[PET-MAD-S 1.6 (machine-learned potential)] Ti3TaSi8 [Cm]: average volume per atom = 14.2 Å3/atom
[PBEsol] GaTlPAs [P3m1], under uniaxial strain of +1% in the [0001] direction: average Poisson strain = -0.227 %